Simulation summary

SevenNet-l3i5 (machine-learned potential) run on Ba1 Ca1 Cu4 In2 (space group Pmm2, orthorhombic) finished: bulk modulus = 43 GPa
r2SCAN run on Mg2CdHgZnTe5 (space group Cm) finished: bulk modulus = 40 GPa
PET-MAD-S 1.6 (machine-learned potential) run on Ag1 Hf1 Mg4 (space group P4/mmm, tetragonal) finished: bulk modulus = 53 GPa
HSE06 run on Al1 Mn1 Pt1 Ru1 (space group F-43m, cubic) finished: bulk modulus = 196 GPa
r2SCAN run on Ga2 Mg1 Nb1 (space group P4/mmm, tetragonal) finished: bulk modulus = 110 GPa
PBEsol run on Cs1 Li2 Rb1 Se4 Sn1 (space group P2, monoclinic) finished: bulk modulus = 15 GPa
HSE06 run on Ag4 Mg1 Ti1 (space group Cmmm, orthorhombic) finished: bulk modulus = 98 GPa
HSE06+D3(BJ) run on Bi3 Br4 S4 Sb1 (space group P1, triclinic) finished: bulk modulus = 27 GPa
HSE06 run on B2 In2 N1 Sb3 (space group P3m1, trigonal) finished: bulk modulus = 48 GPa
HSE03 run on Cu1 K1 S1 (space group Cmcm, orthorhombic) finished: bulk modulus = 15 GPa
PBEsol run on Ge1 Hf1 Ni6 (space group P-6m2, hexagonal) finished: bulk modulus = 205 GPa
PBEsol run on Al2 Ca1 Te4 (space group I422, tetragonal) finished: bulk modulus = 31 GPa